Crystal & Functional & Remark & Result \\
\hline
Pt(111)/Zr-terminated SrZrO$_3$(010) (orthorhombic perovskite structure) stack & r2SCAN+rVV10 & this method failed a lab check: a work of adhesion's change between two substrates & work of separation 1.42 J/m²; work of adhesion (at most twice the metal's surface energy) 1.42 J/m²; contact angle 109 degrees \\
Pnma SrCaSi(001) on P63/mmc MoTe2(0001) & r2SCAN+rVV10 & - & work of separation 0.63 J/m²; shortest distance across 3.25 Å; interface dipole -1.73 eV \\
Pb(111)/Ta-terminated TaN(0001) (tungsten carbide structure) stack & r2SCAN+rVV10 & - & work of separation 2.70 J/m²; work of adhesion (at most twice the metal's surface energy) 0.93 J/m²; contact angle 0 degrees; spacing 2.51 Å \\
Ta$_2$N(0001) on a LaN(100) substrate & r2SCAN+rVV10 & this method failed a lab check: work of separation & work of separation 2.82 J/m² \\
Fm-3m NiSi2(111) on P-3m1 Sb2Te(0001) & r2SCAN+rVV10 & - & work of separation 0.67 J/m²; shortest distance across 2.67 Å; contact potential 0.32 eV \\
Fd-3m YIr2(110) on C2/m NbSb2(20-1) & r2SCAN+rVV10 & - & work of separation 3.05 J/m²; shortest distance across 2.53 Å; contact potential -0.28 eV \\
Fm-3m Ac(100) on Pm-3m PbTiO3(100) & r2SCAN+rVV10 & this method failed a lab check: work of separation & work of separation 3.19 J/m² \\
Cu(111)/Sn-terminated Zr$_2$SnC(0001) (211 MAX structure) stack & r2SCAN+rVV10 & - & work of separation 2.62 J/m²; work of adhesion (at most twice the metal's surface energy) 2.62 J/m²; contact angle 66 degrees; spacing 2.29 Å \\
CoSi$_2$(110) on an orthorhombic BiVO$_4$(010) substrate & r2SCAN+rVV10 & this method failed a lab check: work of separation & work of separation 1.13 J/m² \\
Fm-3m NdSe(100) on I4/mmm NbPd3(001) & r2SCAN+rVV10 & - & work of separation 2.11 J/m²; shortest distance across 2.64 Å; contact potential -1.86 eV \\
I-42d CuBSe2(101) on Ia-3 La2O3(110) & r2SCAN+rVV10 & - & work of separation 1.03 J/m²; shortest distance across 1.30 Å; interface dipole 1.92 eV \\
F-43m BN(100) on Fd-3m CoAl2O4(100) & r2SCAN+rVV10 & - & work of separation 4.27 J/m²; shortest distance across 1.43 Å; interface dipole 2.40 eV \\
TiN(001) on HfO2(001) (tetragonal zirconia structure) & r2SCAN+rVV10 & this method failed a lab check: a work of adhesion's change between two substrates & work of separation 0.88 J/m²; work of adhesion (at most twice the metal's surface energy) 0.88 J/m²; contact angle 120 degrees \\
Fm-3m TiN(100) on P63/mmc Zr(10-10) & r2SCAN+rVV10 & - & work of separation 2.95 J/m²; shortest distance across 2.19 Å; contact potential -0.95 eV \\
FePt(001) on a Cu$_2$CdSnS$_4$(001) substrate & r2SCAN+rVV10 & this method failed a lab check: work of separation & work of separation 2.24 J/m² \\
ZnP$_2$(001) on a MnTiO$_3$(10$\bar{1}$4) substrate & r2SCAN+rVV10 & - & work of separation 0.76 J/m²; shortest distance across 1.95 Å; interface dipole 0.21 eV \\
AlAs(110) on a RbLaO$_2$(10$\bar{1}$4) substrate & r2SCAN+rVV10 & - & work of separation 0.74 J/m²; shortest distance across 1.74 Å; interface dipole 2.14 eV \\
Li(110)/Ru-terminated RuSi(111) (caesium chloride structure) stack & r2SCAN+rVV10 & - & work of separation 2.29 J/m²; work of adhesion (at most twice the metal's surface energy) 1.10 J/m²; contact angle 0 degrees; spacing 1.62 Å \\
ZrW$_2$(100) on a CdO(100) substrate & r2SCAN+rVV10 & this method failed a lab check: work of separation & work of separation 3.43 J/m² \\
bilayer KC2H3O3 & r2SCAN+rVV10 & - & work of separation 0.21 J/m²; shear stiffness 18.4 GPa/nm; gap between the layers' outermost nuclei 0.422 Å \\
CuAl(001) on a CoGe(100) substrate & r2SCAN+rVV10 & - & work of separation 2.70 J/m²; shortest distance across 2.33 Å; contact potential -0.24 eV \\
NiSb(10$\bar{1}$1) on a SrZn$_2$As$_2$(0001) substrate & r2SCAN+rVV10 & this method failed a lab check: work of separation & work of separation 1.56 J/m² \\
Pm-3m MgPd(111) on P63/mmc WSe2(0001) & r2SCAN+rVV10 & this method failed a lab check: work of separation & work of separation 0.88 J/m² \\
Mo$_2$B(101) on a Re(10$\bar{1}$0) substrate & r2SCAN+rVV10 & - & work of separation 5.91 J/m²; shortest distance across 2.20 Å; contact potential -0.73 eV \\